DFT results

* BaPtSi3 in I4mm: OFR2 density of states N(E) averaged over approximately EF ± 0.2 eV 0.344 states/eV per atom
* RuW2N3 in Cm, on the lattice of TiW2N3: DFT (PBEsol) density of states N(E) averaged over approximately EF ± 0.2 eV 0.445 states/eV per atom, direction-averaged ωp 4.063 eV, (ρλ)_avg over directions 12.01 10⁻¹⁶ Ω m²
* LuNi2P2 in P-3m1: SCAN+rVV10 density of states N(E) averaged over approximately EF ± 0.2 eV 0.735 states/eV per atom
* lutetium monotelluride in P-6m2, using the ZrTe cell parameters: DFT (PBEsol) density of states N(E) averaged over approximately EF ± 0.2 eV 0.913 states/eV per atom, mean magnitude of the group velocity on the Fermi surface 3.966 10⁵ m/s
* Zr2Al in I4/mcm, +4.5% uniaxial strain along [100], other dimensions held: M11-L density of states N(E) averaged over approximately EF ± 0.2 eV 1.069 states/eV per atom
* Ge4C in R3m, +3% biaxial strain in the (0001) plane, other dimensions held: DFT-LDA density of states N(E) averaged over approximately EF ± 0.2 eV 0.099 states/eV per atom
* GeSi8C in R3m: HSE06 hybrid DFT density of states N(E) averaged over approximately EF ± 0.2 eV 0.022 states/eV per atom, VRH shear modulus G 67.70 GPa, Young's modulus (Voigt–Reuss–Hill average) 166.7 GPa, elastic constant C11 186.7 GPa, elastic constant C12 60.22 GPa, elastic constant C13 49.46 GPa
* Mg3GaN in Pm-3m: r2SCAN+rVV10 density of states N(E) averaged over approximately EF ± 0.2 eV 0.283 states/eV per atom, direction-averaged ωp 5.029 eV, (ρλ)_avg over directions 15.03 10⁻¹⁶ Ω m²
* CoTe5 in P2/m, 3 GPa: r2SCAN meta-GGA density of states N(E) averaged over approximately EF ± 0.2 eV 0.559 states/eV per atom
* TiGeAs in P4/nmm: DFT (PBEsol) density of states N(E) averaged over approximately EF ± 0.2 eV 0.383 states/eV per atom, VRH shear modulus G 91.88 GPa, Young's modulus (Voigt–Reuss–Hill average) 221.6 GPa, elastic constant C11 247.2 GPa, elastic constant C12 79.31 GPa, elastic constant C13 54.26 GPa
* BaSr3Pd in Pm-3m: r2SCAN meta-GGA density of states N(E) averaged over approximately EF ± 0.2 eV 0.801 states/eV per atom, VRH shear modulus G 10.48 GPa, Young's modulus (Voigt–Reuss–Hill average) 26.56 GPa, elastic constant C11 35.31 GPa, elastic constant C12 10.87 GPa, elastic constant C44 9.46 GPa
* In2Al2PN3 in P3m1: DFT-LDA density of states N(E) averaged over approximately EF ± 0.2 eV 0.064 states/eV per atom
* TaMo2C in P63/mmc: DFT (PBEsol) density of states N(E) averaged over approximately EF ± 0.2 eV 0.743 states/eV per atom, elastic constant C11 376.6 GPa, elastic constant C12 225.6 GPa, elastic constant C13 163.8 GPa, elastic constant C33 440.7 GPa, elastic constant C44 -7.66 GPa
* FeGa in Pm-3m: HISS (remark: doubtful: the run may have ended in a false, metastable or unconverged electronic or spin state) density of states N(E) averaged over approximately EF ± 0.2 eV 0.398 states/eV per atom, spin polarization near the Fermi level -52.01 %, elastic constant C11 -420.7 GPa, elastic constant C12 119.2 GPa, elastic constant C44 -339.7 GPa, max. atomic spin moment ms 2.645 Bohr magnetons
* ScHf5 in P-62m: DFT-LDA density of states N(E) averaged over approximately EF ± 0.2 eV 0.695 states/eV per atom
* BaSr3Zn2 in P4mm, +2% uniaxial strain along [001], other dimensions held: PBEsol+D3(BJ) density of states N(E) averaged over approximately EF ± 0.2 eV 0.789 states/eV per atom, energy difference ΔE with respect to the unstrained lattice 1.603 meV/atom, σ (uniaxial, tension positive) 0.757 GPa